Computed values

crystal	symmetry	case	theory	remark	result
amorphous HfO₂ surface with an OH density of 6.7 nm⁻²	-	reaction [C4H9S]* + Hf(MeCp)2Me(OMe) → Me* + [C4H9S]Hf(MeCp)2(OMe) (Hf(MeCp)2Me(OMe) = methoxo(methyl)bis(methylcyclopentadienyl)hafnium) at a full inhibitor layer of butanethiol (bound by BuSH + OH* → C4H9S* + H2O; 3.3 per nm²), less one molecule per cell,, in-plane cell area 1.19 nm², pressure of the gas 10 Pa	transition-state theory on r²SCAN+rVV10	not checked against measurements; one patch of a glass that a learned potential made; with estimated vibrations	log10 of the net rate per site in s⁻¹ at 150 °C, ignoring competing reactions -14.6; log10 of the net rate per site in s⁻¹ at 250 °C, ignoring competing reactions -11.1; log10 of the net rate per site in s⁻¹ at 350 °C, ignoring competing reactions -9.2
polar orthorhombic (Pca21) Hf0.5Zr0.5O2 with Ga on 6.25% of the cation sites and compensating vacancies on 1.56% of the O sites	-	(001) film at -3% biaxial strain, one quasi-random Hf15Zr15Ga2O63 cell, single domain, axis 1 the long one and 3 along the polarization as counted from fluorite	r²SCAN+rVV10	not checked against measurements	second-order elastic constant C11 445 GPa; second-order elastic constant C22 411 GPa; second-order elastic constant C33 442 GPa; second-order elastic constant C23 169 GPa; second-order elastic constant C13 136 GPa; second-order elastic constant C12 218 GPa
amorphous InGaZnO_x (In/Ga/Zn molar ratio 1/2/1)	-	O atom (bonded to 2 Ga and 1 Zn at 1.87 to 1.97 Å), melt-quench model no. 4, without defects	HSE06 on r²SCAN geometries	such values missed their lab check; a learned potential made the glass	nuclear quadrupole coupling constant C_Q of ¹⁷O 5.57 MHz
c-trihafnium tetranitride	-	-	RPBE//rev-vdW-DF2	not checked against measurements	ΔG_f(200 °C) from Hf(s) and N₂(g, 1 bar), harmonic approximation -1.042 eV/atom; ΔG_f(300 °C) from Hf(s) and N₂(g, 1 bar), harmonic approximation -0.988 eV/atom; ΔG_f(400 °C) from Hf(s) and N₂(g, 1 bar), harmonic approximation -0.935 eV/atom
P42/nmc tetragonal Hf₀.₅Zr₀.₅O₂, Ca on 3.12% of cation sites, compensating O vacancies on 1.56% of O sites	-	polar-phase (001) in-plane lattice, ε_∥ = 0%, this phase in its lowest-energy epitaxial orientation, single quasirandom Zr₁₆Hf₁₅CaO₆₃ supercell	LDA	the same calculation in r2SCAN+rVV10 missed its lab check	total energy relative to the ferroelectric orthorhombic (Pca2_1) film 31.9 meV per formula unit
FeSi-type PdAl	-	-	r2SCAN	not checked against measurements	EPC constant λ 0.210; transport lambda from the Eliashberg transport spectral function, 2∫α²_trF(ω)/ω dω 0.213; logarithmically averaged phonon energy ħω_log 20.9 meV
a-HfSiO₄	-	one Ar atom, closest guest–host pair Ar···O at 2.47 Å, in one cell's bottleneck, bounded by a ring of 3 Hf, 4 Si and 7 O and centred 1.96 Å from the nearest atom of the glass without the guest	rev-vdW-DF2 on r²SCAN+rVV10 geometries	not checked against measurements; a learned potential made the glass; bonds of the glass change	E_a for permeation (highest transition state on the easiest route through the glass vs. the free gas) 2.17 eV; energy barrier for diffusion along the easiest path through the glass (highest point minus lowest-energy site) 2.04 eV
T′-La2PdO4	I4/mmm	r2SCAN structure	LAK + Boltzmann transport with a constant mean free path	not checked against measurements; it has a gap, or nearly one, in some functional, so may be no metal	Δρ_⊥/ρ_0 (orbital, averaged over three axes, Bλ = 100 T·nm) 1.4 %; Δρ_⊥/ρ_0 (orbital, averaged over three axes, Bλ = 1000 T·nm) 41 %; three-axis-averaged longitudinal orbital magnetoresistance at Bλ = 100 T·nm 0.99 %; three-axis-averaged longitudinal orbital magnetoresistance at Bλ = 1000 T·nm 9.3 %